DFT results

Task: estimate the r²SCAN result for SrW2O7 (P-1) (non-spin-polarized).
Answer: heat of formation -2.62 eV atom⁻¹

Task: estimate the r2SCAN+rVV10 result for Cu2MoTe5 (P1).
Answer: heat of formation -0.09 eV atom⁻¹

Q: What does HSE give for Y5AsP3 (Cmcm)?
A: The heat of formation is -1.62 eV atom⁻¹.

Task: estimate the r2SCAN+U result for Mo5O12 (Ia-3d).
Answer: heat of formation -1.93 eV atom⁻¹

Task: estimate the r²SCAN result for Li4FeNbSi2O9(O2) (Pm).
Answer: heat of formation -2.40 eV atom⁻¹

Task: estimate the r2SCAN+rVV10 result for Sn2RuSe6 (P3m1).
Answer: heat of formation -0.39 eV atom⁻¹

Q: What does r²SCAN give for Li4Pt9H27 (P4/mmm)?
A: The heat of formation is -0.19 eV atom⁻¹.

Q: What does PBE0 give for Ba2Tc3O8 (Cmmm)?
A: The heat of formation is -2.08 eV atom⁻¹.

Task: estimate the r²SCAN result for alpha-NaAlO2.
Answer: heat of formation -2.79 eV atom⁻¹
In experiments on NaAlO2 (Pna21), the formation enthalpy is -1133 kJ/mol (298 K).

Task: estimate the r2SCAN+rVV10 result for YF3 (P63/m) (non-spin-polarized).
Answer: heat of formation -4.51 eV atom⁻¹
Experimentally, YF3 (Pnma) has a formation enthalpy of -1718.8 kJ/mol (298 K).

Task: estimate the r²SCAN result for SrInO2(NO2) (P4bm).
Answer: heat of formation -1.53 eV atom⁻¹

Task: estimate the r²SCAN result for Sc4BN5 (Ama2).
Answer: heat of formation -1.94 eV atom⁻¹

Task: estimate the r²SCAN result for BaPd5Bi3 (Cmcm).
Answer: heat of formation -0.46 eV atom⁻¹

Task: estimate the r2SCAN+U result for Ti3Ru2O10 (P42/mnm).
Answer: heat of formation -2.46 eV atom⁻¹

Task: estimate the r²SCAN result for Fe3Ir4B (P63/mmc).
Answer: heat of formation -0.15 eV atom⁻¹

Task: estimate the r²SCAN result for orthorhombic CaVO3 (Pnma).
Answer: heat of formation -3.02 eV atom⁻¹

Q: What does r²SCAN give for Sc4Si (P-421c)?
A: The heat of formation is -0.27 eV atom⁻¹.

Task: estimate the r2SCAN+rVV10 result for Al2MoTe4 (C2/m).
Answer: heat of formation -0.36 eV atom⁻¹

Task: estimate the r²SCAN result for CaC2As2 (P-1).
Answer: heat of formation -0.46 eV atom⁻¹

Task: estimate the r²SCAN result for ordered Zr2.5Ti0.5N (Pmma).
Answer: heat of formation -1.05 eV atom⁻¹

Q: What does r2SCAN+rVV10 give for Ag4ZnS3 (P21)?
A: The heat of formation is -0.27 eV atom⁻¹.

Task: estimate the r2SCAN+rVV10 result for Ag2FeGaTe4 (P-4m2).
Answer: heat of formation -0.14 eV atom⁻¹

Q: What does r²SCAN give for CaLa2ZrSe6 (Pnnm)?
A: The heat of formation is -2.10 eV atom⁻¹.

Task: estimate the r²SCAN result for LaSc2Ge3 (C2/m).
Answer: heat of formation -0.83 eV atom⁻¹